First-principles data

TaCo (Pm-3m)
functional: r2SCAN with the RPA's correction
RPA-corrected mean E$_{vac}$ for a set of vacancies: 2.24 eV

TiTaAl$_2$ (I4/mmm)
functional: r2SCAN with the RPA's correction
RPA-corrected mean E$_{vac}$ for a set of vacancies: 2.08 eV